Simulation summary

At the PBEsol+SOC level, a Si atom occupying an O lattice site in NaCl-type BaO (12.5% Si) shows a net spin magnetization integrated over the cell of 1.994 μ_B, a highest spin magnetic moment among all atomic sites of 0.457 μ_B and a maximum absolute local orbital moment of 0.019 μ_B.
According to DFT (LDA), the (10-10) surface of Y3RuGa3Ge2 (space group P-62m) (17.9 Å film) has an electronic density of states near the Fermi level (within about 0.2 eV) of 0.480 states/eV per atom.
At the DFT (PBEsol) level, tetragonal AgCd2AlTe4 (space group I-42m) shows a stiffness matrix element C33 of 57.02 GPa, a stiffness matrix element C44 of 21.40 GPa, a maximum phonon frequency at Γ (simulation cell) of 297.6 cm⁻¹, a Poisson's ratio (Voigt–Reuss–Hill average) of 0.346, a polycrystalline longitudinal elastic wave velocity vl of 3.424 km/s and a polycrystalline transverse sound velocity of 1.661 km/s.
At the DFT (r2SCAN) level, tetragonal CoPt3Ni2Si6 (space group P4mm) shows an electronic density of states near the Fermi level (within about 0.4 eV) of 0.223 states/eV per atom.
At the BEEF-vdW level, Al substituting for Zn in La2ZnN2 (space group I4/mmm) (1 in 5) shows a ΔE_sub of -0.73 eV.
At the DFT (PBEsol) level, a Pd atom occupying a Co lattice site in cubic TiCo (space group Pm-3m) (1 in 16) shows an electronic density of states near the Fermi level (within about 0.4 eV) of 1.163 states/eV per atom, a DOS spin polarization near EF of 9.55 % and a highest spin magnetic moment among all atomic sites of 0.789 μ_B.
According to PET-OMAD-S (machine-learned potential), a Rh atom occupying a Pd lattice site (site 2 of 2) in D022 Pd3In (1 in 24) has a ΔE_sub of 0.72 eV.
According to DFT (r2SCAN), Cl substituting for S (site 3 of 3) in Ba6PtS5 (space group C2/m) (1 in 15) has a unit cell dimension a of 7.865 Å, a b-axis length of 13.60 Å, a unit-cell parameter c of 7.887 Å, an average bond length at the dopant site (6 nearest neighbors) of 3.319 Å and a relative variation of the volume per atom of 0.122 %.